Calculated properties

HSE06-D3(BJ)//r2SCAN+rVV10 with a ωB97M-V cluster correction run on chlorine-terminated Ge(111) surface, reaction P(SiH3)3(g) + Cl* → P(SiH3)2* + SiH3Cl(g) (exchange with a surface group; the two bonds swap partners) at a surface Ge atom, 1.25 nm² surface cell (remark: not checked against measurements; a higher saddle may lie on the way; the saddle covers only part of the step) finished: activation energy from the adsorbed state = 1.91 eV, ΔE‡ measured from the infinitely separated reactants = 1.51 eV, activation energy of the reverse reaction starting from the adsorbed products = 1.88 eV, max(Ej − Ei) over all states i and later states j of the reaction path, including the desorbed state = 1.91 eV
r2SCAN+rVV10 run on α-cristobalite SiO2(101) with a single-silanol surface concentration of 4.9 × 10¹⁴ cm⁻², reaction O-Pd(acac)* + N2H4 → O-Pd(NHNH2)* + Hacac (co-reactant's ligand exchange; following O-H* + Pd(acac)2 → O-Pd(acac)* + Hacac; the grafted Pd is bonded to one O and one OH of the surface), 1.63 nm² supercell (remark: this method missed its lab check on barriers; a barrierless path may exist) finished: activation energy from the adsorbed state = 1.63 eV, energy of the activated complex with the isolated reactants taken as zero = -0.18 eV, Ea,rev (from adsorbed products) = 0.01 eV
rev-vdW-DF2//r2SCAN+rVV10 run on H-terminated Si(100)-(2×1) (one H per dimer atom), etch step (*Si)2(*SiH)SiH → the surface without it + SiH2(g) (SiH2 leaving, with its neighbour's H), 1.18 nm² surface cell (remark: r2SCAN+rVV10 missed its lab check on barriers; for the first to leave a perfect terrace; the products lie above the transition state; the saddle covers only part of the step) finished: activation energy Ea = 2.56 eV, max(E_later − E_earlier) over all pairs of states on the reaction pathway, desorption included = 6.13 eV
HSE06-D3(BJ)//r2SCAN+rVV10 with a CCSD(T) cluster correction run on β-Si3N4(0001) with 6.0 F and 6.0 NH per nm², etch step (*N)2(*NH)SiF + HF(g) + H2O(g) → (*N)(*NH)SiF2 + *NH + H2O(g) (HF breaking the Si-N back bond (to *N), with H2O as the proton's relay), 1.50 nm² cell (remark: r2SCAN+rVV10 missed its lab check on barriers) finished: activation energy from the adsorbed state = 1.48 eV, transition-state energy minus the sum of the isolated reactant energies = 0.66 eV, reverse barrier height measured from the adsorbed product state = 0.87 eV